Simulation summary

## Sn5Mg2GeO8 (Pm)
DFT (PBEsol) results
remark: doubtful: the cell and its end members may not have kept one structure
mixing energy relative to MgSn3O4 and MgGe3O4 in the P21/m structure: 4.681 meV/atom

## SnMg2Ge5O8 (Pm)
DFT (PBEsol) results
remark: doubtful: the cell and its end members may not have kept one structure
mixing energy relative to MgSn3O4 and MgGe3O4 in the P21/m structure: -0.134 meV/atom